Computed values

PBEsol run on trirutile cobalt(II) antimonate finished: unit-cell edge length a = 4.660 Å, c-axis length = 9.378 Å, ρ_calc = 6.499 g cm⁻³, mean nearest-neighbour distance = 2.006 Å, shortest interatomic distance = 2.005 Å [lab value: a = 4.65, c = 9.276 Å (trirutile)]
HSEsol run on (11-20)-oriented AlIn4As2Sb3 surface in R3m, 9.0 Å film finished: ionization potential (IP) = 5.1 eV
PBEsol run on (11-20)-oriented PdNa2C2 surface in P-3m1, 8.9 Å film finished: CBM depth below vacuum = 3.2 eV
r²SCAN+rVV10 run on AlSc2N3, (10-10)-oriented film, about 8 Å thick ({211} on the underlying cubic axes), with Y for the outermost Sc finished: CBM depth below vacuum = 2.5 eV
LDA run on PbSnSTe in R3m finished: atomic volume = 27 Å3/atom
LDA run on (001)-oriented Au2Pd surface in Cmcm, 8.2 Å film (remark: doubtful: it includes the strain energy of another functional's geometry) finished: surface energy γ = 1.9 J/m²
PBEsol0 run on B6N3AsP2 in P31m finished: theoretical E_gap = 1.8 eV
r2SCAN run on CaPd2Si2 in I4/mmm, (100) surface, 8.3 Å film (remark: doubtful) finished: N(E) within ~0.2 eV of E_F = 0.564 states/eV per atom
PBE run on WHfN2 in P-6m2, O_N, 25% O finished: unit-cell edge length a = 2.938 Å, c-axis length = 6.108 Å
PBEsol run on VTaO5 in P2_1/m, two-dimensional (2D) nanosheet, 1 layer finished: CBM depth below vacuum = 6.7 eV
PBEsol+D3(BJ) run on Hg2MgSeTe2 in I-4m2, (100) surface, 4.6 Å film (remark: doubtful: it includes the strain energy of another functional's geometry) finished: surface energy γ = 0.4 J/m²
PBE run on Mg4Ca2AsN3 in Cm finished: ρ_calc = 3.077 g cm⁻³, mean nearest-neighbour distance = 2.269 Å, unit-cell edge length a = 14.50 Å, lattice constant b = 3.706 Å, c-axis length = 6.623 Å, β (conventional cell) = 116.8 °